Computed values

formula  space group  case  functional  result
Zr2Ir4SnSi  C2/m, No. 12  2 + 2 superlattice  r2SCAN meta-GGA  formation energy -0.74 eV/atom
Cr2Co  Fd-3m, No. 227  -  PET-OMat-S (machine-learned potential)  cell volume per atom 11.5 Å^3/atom
PdTeSe  P-3m1  2 + 2 superlattice  DFT-LDA  cell volume per atom 21.1 Å^3/atom
Sn6TeSe  Pmmm, No. 47  1 + 1 superlattice  rMS-RPBEl  cell volume per atom 28.7 Å^3/atom
FrCsPtH2  I4mm, No. 107  3 + 3 superlattice  HSE06 hybrid DFT  density 6.620 g/cc; mean nearest-neighbor separation 2.283 Å; cell parameter a 4.527 Å; unit-cell parameter c 40.61 Å; mean interatomic distance between francium and its 5 nearest neighbouring atoms 3.226 Å; mean interatomic distance between cesium and its 5 nearest neighbouring atoms 3.208 Å
Hf4MnFe3  P4/mmm, No. 123  -  r2SCAN meta-GGA  total magnetic moment per atom 0.57 μB per atom
TaVIr2  P4/mmm  1 + 1 superlattice  r2SCAN meta-GGA  average DOS within approximately ±0.4 eV of the Fermi level 0.801 states/eV per atom
PdPtB  Pmn21, No. 31  1 + 1 superlattice  DFT (PBEsol)  K_0 220 GPa